With Tersoff (force field), we obtain for Ge₃Si₅ (space group Pm, No. 6) (-0.8% uniaxial strain along [100]) a volume of 20.9 Å³ per atom.
Calculations on Cd3In (space group Immm) with PBEsol+D3(BJ) yield a volume of 21.1 Å³ per atom.